* Ga2S2Se (space group Imm2): PET-MAD-S 1.6 (machine-learned potential) volume 22.9 Å³/atom